DFT results

When Taᵢ in zinc-blende cadmium(II) sulfide is calculated with r²SCAN with HSE06 band edges (remark: a lower state may be missing; a further charge may be stable), the max. stable charge state q is 5 e and the lowest stable charge state is 0.00 e.
We ran DFT-HSE06 on Mgᵢ in diamond cubic elemental silicon [Fd-3m, no. 227] (remark: a lower state may be missing; a further charge may be stable; this method missed its lab check) and found that its max. stable charge state q is 2 e and its lowest stable charge state is 0.00 e.
When In_{Zr} in ordered Hf₀.₅Zr₀.₅O₂ [P2₁, no. 4] (atomically ordered alloy) is calculated with DD-RSH-CAM (remark: this method missed its lab check), the max. stable charge state q is 1 e and the lowest stable charge state is -1 e.
We ran DD-RSH-CAM on Clᵢ in 4H-carborundum [P6₃mc, no. 186] (remark: a lower state may be missing; this method missed its lab check) and found that its max. stable charge state q is 1 e and its lowest stable charge state is -1 e.